Computed values

Br2 P1 Rb1 Ti1(11-20) (space group P-6m2), film 8.4 angstroms in thickness / DFT-PBEsol / mean nearest-neighbour distance: 2.632 angstrom / slab thickness between the outermost nuclei: 8.225 angstrom / smallest interatomic separation: 2.221 angstrom
Ir1 Mn3 (space group P63/mmc) / DFT-PBE / average DOS within approximately ±0.2 eV of the Fermi level: 1.079 states/eV per atom
Cd1 Se1, (110) slab, around 13 angstroms thick, outermost selenium swapped out for tellurium / MS2 / ionization energy: 5.41 eV
N1 Zr2 (space group P42/mnm) / DFT-PBEsol / average DOS within approximately ±0.4 eV of the Fermi level: 0.513 states/eV per atom
Cr1 Ge1 Te2 (space group Pnnm) / DFT-PBEsol / total magnetic moment per atom: 1.00 μB per atom
HfTi3O8 (space group Immm) / DFT-r2SCAN / theoretical widest band gap in the vicinity of the Fermi level: 2.376 eV / theoretical E_LUMO − E_HOMO: 2.376 eV
cubic AlAs / PET-MAD-S 1.6 (machine-learned potential) / compression modulus: 68 GPa [lab value: bulk modulus 77 GPa (zincblende)]
Ge5 Si7 (space group P3m1) / DFT-PBEsol / ΔH_f: 0.03 eV atom⁻¹
Cu2Al3 (space group P-3m1), (10-10) surface, 10.8 Å film / DFT-PBE / work function Φ: 4.56 eV
Mo1 W4(100) (space group C2/m), film 19.3 angstroms in thickness / r2SCAN+rVV10 / average DOS within approximately ±0.2 eV of the Fermi level: 0.547 states/eV per atom
C4 Hf2 Nb1 Ta1 (space group P4/mmm) / DFT-PBE / stiffness matrix element C33: 617.9 GPa / stiffness matrix element C44: 182.1 GPa
Sn2SSe (space group Pmc21), sheet, 2 layers / rev-vdW-DF2 / theoretical E_g^dir: 1.138 eV
Bi1 In1(110) (space group F-43m), film 7.3 angstroms in thickness / DFT-PBE / ionization energy: 4.16 eV
AlBP2, Si substituting for Al in a sheet, 1 in 8 / DFT-PBEsol / cell spin magnetic moment: 1 Bohr magnetons / maximum spin magnetic moment on a single atom: 0.119 Bohr magnetons
Ni1 Sb2 Sn1(11-20) (space group R3m), film 6.3 angstroms in thickness / DFT-PBEsol / average DOS within approximately ±0.2 eV of the Fermi level: 0.703 states/eV per atom
Ge1 Mg1 O3, (100) slab, ≈11-Å-thick layer with the outermost O substituted by Se, indices in the ordered crystal's lattice basis / DFT-PBEsol / mean nearest-neighbour distance: 1.976 angstrom / z_max − z_min of the atomic positions: 11.71 angstrom / distance from a substituted site to the nearest host atom in the film: 2.472 angstrom